formula; symmetry; expt.; functional; theoretical band-gap energy [eV]
BeGdKS₃; No. 63; -; DFT-HSE06; 3.54
CeCs₂Cu₂Se₄; No. 12; -; r²SCAN+rVV10; 0.27
Cu₂S₃Si; No. 36; Cu2S3Si (phase not stated): band gap 2.56 eV; DFT-HSE06; 2.39
Y5Sc3Se8; R-3m; -; DFT-HSE06; 0.00
O₆Sr₂WY; No. 14; -; DFT-HSE06; 1.06
K2CmCl5; Pnma; -; r²SCAN+rVV10; 4.14
C6H13NO3; P-1; -; DFT-HSE06; 6.51
GdMnSe₃Tl; No. 63; -; DFT-HSE06; 2.44
Ca3Zn2Sn4; C2/m; -; DFT-r2SCAN; 0.00
F₆H₈N₂Sn; No. 164; -; DFT-HSE06; 7.85
Cl₆PuSrTl; No. 163; -; DFT-HSE06; 3.63
AlSr₃; No. 63; -; DFT-r2SCAN; 0.00